Computed values

α-cristobalite SiO2(101) with 4.9 Q³ silanols/nm², C atom (in C4H12NOSi; bonded to 3 H and N; one of 2 alike) of the adsorbed product of the step O-SiMe2(NMe2)* + N2O → O-SiMe(NMe2)(OMe)* + N2 (earlier: SiMe2(NMe2)2 binds at O-H and loses NMe2 as HNMe2), coverage 0.61 per nm²
functional: HSE06 ΔSCF on r2SCAN+rVV10 geometries
remark: not checked against measurements; the product may have lower forms
C 1s core-level shift with respect to C bound to 3 H and N in gaseous bis(dimethylamino)dimethylsilane: 0.33 eV

clean β-Si3N4(0001) slab, C atom (bonded to 3 H and C; 3.5 Å above the adsorbate-free surface's top heavy atom; one of 3 alike) of intact adsorbed Si(OEt)4, coverage 0.67 per nm²
functional: HSE06 ΔSCF on r2SCAN+rVV10 geometries
remark: not checked against measurements; the surface is metastable, as it has a lower form; partly dissociated, with a bond stretched by over 18%
shift in C 1s core-electron binding energy from that of C bonded to 3 H and C in gas-phase Si(OEt)4: 0.36 eV

OH-terminated m-HfO2(-111) (terminal OH: 2.3 nm⁻², bridging OH: 2.3 nm⁻²), C atom (bonded to 3 C and Ru; one of 3 alike) of intact adsorbed (2,4-dimethylpentadienyl)(ethylcyclopentadienyl)ruthenium, coverage 0.76 per nm²
functional: r2SCAN ΔSCF on r2SCAN+rVV10 geometries
remark: not checked against measurements
core-level C 1s binding-energy shift (relative to C bonded to 3 C and Ru in gaseous Ru(EtCp)(dmpd), a mean over 3 such atoms): 0.01 eV
initial-state part of the C 1s shift (relative to C bonded to 3 C and Ru in gaseous Ru(EtCp)(dmpd), a mean over 3 such atoms): 0.82 eV
final-state (screening) part of the C 1s shift (relative to C bonded to 3 C and Ru in gaseous Ru(EtCp)(dmpd), a mean over 3 such atoms): -0.81 eV